Calculated properties

We ran r2SCAN on an O atom (of a hydroxyl; neighbours Zn at 2.08 Å (which has 4 O), In at 2.21 Å (6 O), In at 2.47 Å (6 O); H at 0.976 Å; 0.98 Å from the defect) at an O vacancy holding two H (charge +2; as one H on metal and a hydroxyl; the missing O was bonded to 1 In, 1 Ga and 1 Zn; nearest metals Ga at 1.6 Å, Zn at 2.0 Å, Zn at 3.0 Å, In at 3.0 Å and In at 3.6 Å) in reduced-density amorphous InGaZnO4 (ρ = 5.24 g cm⁻³) (remark: not checked against measurements; a learned potential made the glass; without the cell's charged background, about 0.2 eV higher per unit of positive charge; with the core hole its sign may differ) and found that its O 1s XPS binding energy shift (initial-state approximation) referenced to the mean of all O sites in the defect-free film is 1.27 eV and its initial-state O 1s core-level shift (CLS) from the same atom's binding energy in the pristine structure is 1.53 eV.